- orthorhombic La3Zn3Ge in Imm2, orthorhombic: r2SCAN meta-GGA mean atomic volume 26 Å3/atom
- ZrNi2Zn in P63/mmc: r2SCAN meta-GGA compression modulus 158 GPa
- monoclinic TlLuGeS3 in P21/m, monoclinic: r²SCAN+rVV10 stiffness matrix element C44 25.5 GPa, stiffness matrix element C55 12.7 GPa, stiffness matrix element C66 22.2 GPa, stiffness matrix element C15 0.8 GPa, stiffness matrix element C25 1.1 GPa, stiffness matrix element C35 3.9 GPa
- Cs4KPu3O12 in I4/m: r²SCAN+U ΔEf -2.4 eV atom⁻¹
- monoclinic Hf2Sb3Te in Cm, monoclinic: r²SCAN+rVV10 stiffness matrix element C46 8.5 GPa
- triclinic Li7Cu6O12 in P-1, triclinic: r2SCAN meta-GGA ΔEf -1.3 eV atom⁻¹
- orthorhombic CaAuGe in Imm2, orthorhombic: r2SCAN meta-GGA density of states at the Fermi level 0.27 per eV per atom
- tetragonal Y5SiS4 in I4/m, tetragonal: r2SCAN meta-GGA electric field gradient Vzz at Si 1.06 ×10²¹ V/m², Si quadrupolar asymmetry parameter ηQ 0.00, electric field gradient Vzz at S -0.66 ×10²¹ V/m², S quadrupolar asymmetry parameter ηQ 0.99, magnitude of CQ(S) 1.10 MHz, maximum sulfur nuclear quadrupole resonance (NQR) frequency 0.637 MHz
- CaNiBi2 in P4/nmm: r²SCAN+rVV10 reflectance at 450 nm 47 %, reflectance at 550 nm 54 %, reflectance at 633 nm 63 %, reflectance at 650 nm 64 %
- La2RhPt3Sn4 in P-4m2: r2SCAN meta-GGA bare conduction-electron plasma energy Ep 3.86 eV, minimum principal-axis bare plasma energy ħω_p,min 1.98 eV, lowest plasmon energy 12.46 eV, plasmonic quality factor −ε1/ε2 at 633 nm 0.05, solar absorptivity of the opaque material 44 %, visible light transmittance of a 10 nm film 32 %
- orthorhombic BiCuTe2 in Pnma, orthorhombic: r²SCAN+rVV10 ΔEf -0.1 eV atom⁻¹ [lab value: BiCuTe2 (phase not stated): formation enthalpy = -61.3 kJ/mol (298 K, EMF)]
- monoclinic Mg8Ni2Pd in C2/m, monoclinic: r2SCAN meta-GGA number of 3d electrons per nickel atom in filled states 9.2, DOS-weighted average of E − EF over occupied Ni 3d states -1.51 eV, number of 4d electrons per palladium atom in filled states 9.7, DOS-weighted average of E − EF over occupied Pd 4d states -3.13 eV
- hexagonal La3LuBeS7 in P63, hexagonal: r2SCAN meta-GGA B/G 1.70, longitudinal elastic wave velocity (vl) 4.45 km s⁻¹, S-wave velocity VS 2.56 km s⁻¹, mean sound speed 2.84 km s⁻¹, Debye temperature θD 295 K, minimal lattice thermal conductivity (k_min) 0.65 W/m·K
- Zn2Sn in Imm2: HSE06 hybrid DFT calculated band gap 0.0 eV
- orthorhombic Mg5PtAu6 in Immm, orthorhombic: r2SCAN meta-GGA number of 5d electrons per platinum atom in filled states 9.3, DOS-weighted average of E − EF over occupied Pt 5d states -2.69 eV, number of 5d electrons per gold atom in filled states 9.8, DOS-weighted average of E − EF over occupied Au 5d states -5.00 eV
- fergusonite-type EuTaO4: r2SCAN meta-GGA normalized volume derivative of the magnetic moment, (V/M)(dM/dV) 0.12, bulk modulus −V(∂P/∂V) 147 GPa
- rhombohedral C37H18Cl12O6P2 in R3, rhombohedral: r²SCAN+rVV10 energy above hull (E_hull) 278 meV per atom, crystal binding energy relative to isolated atoms 5.10 eV atom⁻¹, density 1.74 g/cm³
- Y2CuO4 in Cmce: r2SCAN meta-GGA (remark: elastically unstable) density 5.80 g/cm³
- triclinic C28H28Cl6Fe2N4O2S2 in P-1, triclinic: r²SCAN+rVV10 distance between the nearest carbon and chlorine atoms 1.77 Å, distance between the nearest iron and carbon atoms 2.01 Å
- triclinic CsBiCuF6 in P1, triclinic: r²SCAN shifted to the HSE06 gap n(589 nm) at 28° from c 1.48, real part of the refractive index at 589 nm with the electric field 32° off the b axis 1.51, refractive index at 589 nm for light polarized at 37° to a 1.52
- rhombohedral Na3Sc3ZrTe8 in R-3m, rhombohedral: r²SCAN+rVV10 distance between the nearest scandium and tellurium atoms 2.93 Å, distance between the nearest zirconium and tellurium atoms 2.94 Å, distance between the nearest sodium and tellurium atoms 3.17 Å
- SrRh2IrGa4 in R-3m: r2SCAN meta-GGA Fermi-level DOS including spin-orbit effects 0.42 per eV per atom
- triclinic Fe2V3Sb(PO4)6 in P1, triclinic: r²SCAN+U shifted to the HSE06 gap long-wavelength refractive index 1.72, electronic dielectric constant 2.95, 589 nm refractive index 1.74, long-wavelength Δn 0.053, birefringence at 589 nm 0.058, Abbe number 37
- CsDyZnSe3 in Cmcm: r²SCAN+rVV10 magnitude of CQ(Zn) 11.1 MHz, maximum zinc nuclear quadrupole resonance (NQR) frequency 3.31 MHz